Calculated properties

| Compound | Space group | Case | Method | Remark | Result | experiment |
|---|---|---|---|---|---|---|
| trigonal AgPd2AuIn2 | P3m1, No. 156 | +1.6% (11-20) biaxial strain | DFT-PBE | - | near-Fermi-level density of states (DOS, window half-width ≈ 0.2 eV) 0.373 states/eV per atom | - |
| NaLaHf2O6 | P4/mmm | - | SevenNet-l3i5 (machine-learned potential) | - | single-crystal elastic constant C44 59.88 GPa; ν_VRH 0.296; speed of sound (longitudinal, polycrystalline) 6.131 km/s; polycrystalline shear wave velocity 3.302 km/s; Debye temperature (elastic) 457.2 K | - |
| cubic Mg4GeSiO8 | F-43m, No. 216 | with the lattice vectors of Mg4SnSiO8 | MACE-MPA-0+D3(BJ) (machine-learned potential) | - | compression modulus 130 GPa | - |
| tetragonal Hf4SnGeSi2O16 | P-4m2, No. 115 | - | HSE06@PBE | - | computed band-gap energy 5.59 eV | - |
| cubic TiW | Pm-3m, No. 221 | - | rSCAN | - | near-Fermi-level density of states (DOS, window half-width ≈ 0.2 eV) 1.643 states/eV per atom; mean magnitude of the group velocity on the Fermi surface 4.534 10⁵ m/s | - |
| orthorhombic Ag11CuSn4 | Fmm2, No. 42 | +1.5% (010) biaxial strain | DFT-r2SCAN | - | volume 18.7 Å^3/atom | - |
| SnSe | - | freestanding sheet, both in-plane lattice constants changed by -2% | DFT-PBEsol | without LO-TO splitting | highest phonon wavenumber at q = 0 (without LO–TO splitting) 190 cm⁻¹ | - |
| trigonal Ge2Au2Te5 | P-3m1, No. 164 | P-3m1 configuration, 14% heteroatomic pairs | PET-OMat-S (machine-learned potential) | doubtful: it includes the strain energy of another functional's geometry | ΔE_f -0.07 eV/atom | - |
| monoclinic ScGaAl6N8 | C2/m, No. 12 | -0.75% (100) biaxial strain | PET-OMat-S (machine-learned potential) | - | volume 9.0 Å^3/atom | - |
| tetragonal ScSnSe2I | I-4m2, No. 119 | - | DFT-PBE | doubtful | static relative permittivity 34.4 | - |
| rocksalt ScN | Fm-3m, No. 225 | - | LAK | - | computed band-gap energy 0.57 eV | band gap = 0.9 eV |
| Co3Ni3Cd2N2 | P4mm | - | DFT-r2SCAN | doubtful: it includes the strain energy of another functional's geometry | relative energy E_rel (reference: Pmmm ordering) -9.100 meV per atom | - |
| monoclinic PdPt3Te4 | Cm, No. 8 | - | PBE+D3(BJ) | - | volume 22.2 Å^3/atom | - |
| cubic BaCaTi2O6 | Fm-3m, No. 225 | +1.5% (111) biaxial strain | r2SCAN+SOC | - | computed band-gap energy 2.10 eV | - |
| trigonal GaB3N2P2 | P3m1, No. 156 | - | rev-vdW-DF2 | - | crystallographic density D_x 2.824 g/cm³; mean nearest-neighbor separation 1.780 angstrom; cell length a 3.083 angstrom; cell parameter along the c axis 13.72 angstrom; mean distance between the gallium site and the 3 closest atoms 1.780 angstrom | - |
| hexagonal Zr5Ni3B | P63/mcm, No. 193 | - | DFT-PBE | - | maximum spin magnetic moment on a single atom 0.000 Bohr magnetons | - |